Simulation summary

oxygen vacancy near the a-HfO2/a-InGa3Zn2O8 interface, 0.7 Å into the amorphous InGa3Zn2O8 from interface 1, at a site bonded to 1 Ga + 1 Hf + 1 Zn
functional: DFT (r2SCAN)
remark: one site in one model; shallow levels aren't counted; a nearby site is lower; a lower state of another sort isn't counted; a lower structure may be missing
stable charge across the gap of amorphous InGa3Zn2O8: 2 e